amorphous phase of InGaZnO4, reaction Ga-O + CH3OH → Ga-OCH3 + H-O of one molecule with one Ga-O bond, at one 1.84 Å bond picked for a low product, with the attacked Ga bonded to 4 O, and the leaving O to 2 Ga and 1 Zn at angles of 111° and 123° to the bond, at the transition state by r2SCAN+rVV10 (remark: a learned potential made the glass; other bonds change too) => r(Ga_attacked–O_leaving) 1.94 Å, Ga–O distance (attacked atom to the molecule's O) 2.56 Å, distance between the attacking molecule's oxygen and the transferring hydrogen 1.02 Å, interatomic distance between the departing O and the migrating H 1.44 Å